| Crystal | Symmetry | Case | Theory | Remark | Result | expt. |
|---|---|---|---|---|---|---|
| trigonal IrMg6Pd2 | #164 | (10-10) facet, 7.9 Å film | PBEsol | doubtful | density of states within about 0.2 eV of the Fermi energy 0.411 states/eV per atom | - |
| monoclinic Ge4Sn3Te7 | #8 | Pb_Sn (site 3 of 3), 1 in 12 | HSE06 | doubtful: the cells may differ in a second way, such as a distortion that only some of them made, so their differences needn't come from the stated change | computed maximum gap around the Fermi energy 0.551 eV; computed E_LUMO − E_HOMO 0.551 eV | - |
| Ti3IrRh2 | P4/mmm | (101) surface, 8.4 Å film | HISS | - | computed energy band gap 0.0 eV | - |
| calcite-type FeBO3 | R-3c | neutral B-on-Fe antisite, 40-atom cell | LDA | - | computed maximum gap around the Fermi energy 0.783 eV; computed E_LUMO − E_HOMO 0.783 eV | - |
| monoclinic diarsenic tritelluride | - | S_As (3-fold site), 1 in 12 | r2SCAN+D3(BJ) | - | computed E_LUMO − E_HOMO 0.000 eV | - |
| SrTiF6 | R-3m | - | PET-MAD-S 1.6+D3(BJ) (machine-learned potential) | - | lowest optical phonon frequency at Γ (imaginary shown as negative) -69.45 cm^-1 | - |
| orthorhombic AgCd2GaS4 | #31 | - | PBE0 | - | computed maximum gap around the Fermi energy 2.895 eV; computed E_LUMO − E_HOMO 2.895 eV | optical gap = 2.15 eV (orthorhombic, 300 K) |
| MgCdHg2Se4 | P3m1 | - | sX-LDA | - | computed maximum gap around the Fermi energy 0.617 eV; computed E_LUMO − E_HOMO 0.617 eV | - |
| TaNb4Mo5 | P4/mmm | neutral Nb-on-Ta antisite, 40-atom cell | PBEsol | - | density of states within about 0.4 eV of the Fermi energy 0.700 states/eV per atom | - |
| monoclinic PtS2Se2Sn | #8 | free-standing 2D crystal, 1 layer | r2SCAN+D3(BJ)-ATM+SOC | - | computed direct gap E_g,dir 1.677 eV | - |
| tetragonal Co3Ru3TiW | #99 | neutral Ti_Co (next to 6 Co, 2 Ru, 2 Ti and 2 W), 32-atom cell, from the pure elements | HSE06 | doubtful: it includes the strain energy of another functional's geometry | formation energy E_f -1.0 eV | - |
| Ag2In5Sr | - | (010)-cut slab, about 12 Å thick (on the ordered crystal's own axes) | r2SCAN | - | density of states within about 0.2 eV of the Fermi energy 0.365 states/eV per atom | - |
| orthorhombic Ag2O7Te2 | #74 | Nb_Te (site 2 of 2), 1 in 8 | LDA | - | density of states within about 0.4 eV of the Fermi energy 0.341 states/eV per atom | - |
| tetragonal IrMnRhTa | #119 | neutral V_Mn, 32-atom cell | PBEsol | doubtful | total spin magnetic moment of the cell 2.505 Bohr magnetons | - |
| hexagonal HfN3NbZr | #187 | Ti_Hf, 1 in 8 | r2SCAN+SOC | doubtful: it includes the strain energy of another functional's geometry | ΔE_sub 0.1 eV | - |
| KMg2Cd2As3 | R-3m | (11-20) surface, 6.6 Å film | r2SCAN | - | surface formation energy 0.6 J m⁻² | - |
| orthorhombic Ca2SrTe3 | #71 | (010) facet, 6.4 Å film | r2SCAN+D3(BJ)-ATM | - | surface formation energy 0.4 J m⁻² | - |
| tetragonal Cl4Cs2F2Mn | #139 | neutral V_Mn, 36-atom cell, from the pure elements | HSE06 | doubtful: it includes the strain energy of another functional's geometry | formation energy E_f 12.2 eV | - |
| tetragonal indium monoantimonide | #136 | (101) facet, 12.0 Å film | PBEsol | - | surface formation energy 0.4 J m⁻² | - |
| monoclinic Al2Ga3P4Sb | #8 | - | PET-MAD-S 1.6 (machine-learned potential) | - | Hill-averaged shear modulus G_H 43.43 GPa; VRH Young's modulus 108.4 GPa; Poisson's ratio (Voigt–Reuss–Hill average) 0.248; hardness (Vickers, empirical estimate) 6.557 GPa; polycrystalline longitudinal sound velocity 5.794 km s⁻¹; aggregate shear-wave velocity V_S 3.352 km s⁻¹ | - |
| cubic HMg2N | #227 | - | PET-MAD-S 1.6 (machine-learned potential) | - | Hill-averaged shear modulus G_H 52.44 GPa; VRH Young's modulus 130.1 GPa; elastic stiffness constant C11 112.2 GPa; elastic stiffness constant C12 69.38 GPa; elastic stiffness constant C44 93.99 GPa; maximum zone-centre vibrational frequency of the computational cell 842.0 cm^-1 | - |
| rhombohedral Al2LaY4 | #166 | - | LDA | - | density of states within about 0.2 eV of the Fermi energy 0.871 states/eV per atom | - |
| monoclinic CaClInO2 | #12 | (100) facet, 16.2 Å film | HSE06 | - | ⟨d_NN⟩ 2.258 Å; z_max − z_min of the slab's atomic positions 14.79 Å; minimum nearest-neighbour distance 2.049 Å | - |
| rhombohedral chromium gallium carbide | #166 | (11-20) facet, 7.1 Å film | PBEsol | - | magnetic moment per atom 0.6 μB per atom | - |